Compound & Space group & Functional & Volume [Å3/atom] \\
\hline
LiNaSeO$_4$ & F-43m & WC & 19.0 \\